{"compound": "orthorhombic Y₂Pt", "space_group": "Pnma", "method": "HSE06", "DOS near EF (about ±0.4 eV) [states/eV per atom]": 0.762}
{"compound": "C15 ZrCr₂", "space_group": "Fd3̄m", "system": "W dopant on a Zr site, 1 in 8", "method": "r2SCAN", "remark": "doubtful: the average over energy may be far from the value at the Fermi level itself, and can even change the other way", "DOS near EF (about ±0.4 eV) [states/eV per atom]": 0.691}